{"compound": "Cu", "space_group": "Fm-3m", "system": "randomly placed Rh atoms on Cu sites, 12.0 per 100 lattice sites", "method": "GGA-PBEsol", "shortest Rh–Rh distance [angstrom]": 2.54, "d_min(Rh–Cu) [angstrom]": 2.51, "shortest Cu–Cu distance [angstrom]": 2.47}